Simulation summary

Within HSE06, the (010) surface of lithium monoarsenide (LiAs) (P2_1/c) (10.5 Å thin film) is found to have a calculated bandgap energy of 0.00 eV.